clean Rh(111) surface, surface Rh atom (bonded to 9 Rh, and to C of the adsorbate; 0.1 Å above the adsorbate-free surface's top heavy atom; one of 2 alike) beside reacted CH2 (split into CH (on Rh) and H (on Rh)), coverage 1.01 per nm² by r2SCAN on r2SCAN+rVV10 geometries (remark: other products may be lower) -> ground-state QTAIM charge of Rh 0.07 e, Bader charge of Rh with the core hole (hole charge included) -0.07 e